DFT results

crystal & symmetry & case & functional & remark & result \\
\hline
4H-SiC & P63mc & P on C's site next to vanadium (V, which isn't a vacancy) on Si's site, 4H polytype, charge +2, on the C site with 4 Si at 1.89 Å and the Si site with 4 C at 1.88 to 1.89 Å, atom: C with 3 Si at 1.89 to 1.92 Å and 1 V at 1.90 Å, 1.9 Å from the defect & r2SCAN ΔSCF & such values missed their lab check & core-level C 1s binding-energy shift (relative to the same site in the perfect crystal) 0.76 eV; core-level C 1s binding-energy shift (relative to the mean over C's sites in the perfect crystal) 0.74 eV; initial-state part of the C 1s shift (relative to the same site in the perfect crystal) 1.16 eV; final-state (screening) part of the C 1s shift (relative to the same site in the perfect crystal) -0.40 eV \\
pristine p(2×2)-reconstructed Ge(100) with buckled dimers & - & C atom (bonded to 3 H and N; one of 6 alike) of intact adsorbed SiH(NMe2)3, coverage 0.78 × 10¹⁴ cm⁻² & HSE06 ΔSCF on r2SCAN+rVV10 geometries & not checked against measurements & core-level C 1s binding-energy shift (relative to C bonded to 3 H and N in gaseous SiH(NMe2)3) 0.99 eV \\